Calculations on the recoil ejection of F from the surface of HF/Ge(100) at a coverage of 0.8 HF per nm² (starting from the clean p(2×2) buckled-dimer surface) (kick along the outward normal to the F atom, which has 1 F-Ge bond to the surface and is outermost, 1.28 nm² cell at 0 K, one trajectory after a recoil of 5.239 eV) with r2SCAN molecular dynamics yield a magnetic moment within the F's atomic spheres (at 7.73 fs) of 0.00 μB, a magnetic moment within the F's atomic spheres (at 16.61 fs) of 0.00 μB, a magnetic moment within the F's atomic spheres (at 27.11 fs) of 0.00 μB, a magnetic moment within the F's atomic spheres (at 40.61 fs) of 0.44 μB and a magnetic moment within the F's atomic spheres (at 55.61 fs) of 0.49 μB.
With r2SCAN molecular dynamics, we obtain for the recoil ejection of F from the surface of (-111) surface of monoclinic HfO<sub>2</sub>, originally clean, then dosed with 1.5 HF per nm² (kick along the outward normal to the F atom, which has 1 F-Hf bond to the surface and lies 0.07 Å below the highest atom, 1.31 nm² cell at 0 K, one trajectory after a recoil of 8.014 eV) a magnetic moment within the F's atomic spheres (at 6.14 fs) of 0.00 μB, a magnetic moment within the F's atomic spheres (at 12.94 fs) of 0.00 μB, a magnetic moment within the F's atomic spheres (at 19.26 fs) of 0.00 μB, a magnetic moment within the F's atomic spheres (at 27.61 fs) of 0.00 μB, a magnetic moment within the F's atomic spheres (at 36.56 fs) of 0.00 μB and a magnetic moment within the F's atomic spheres (at 45.56 fs) of 0.00 μB.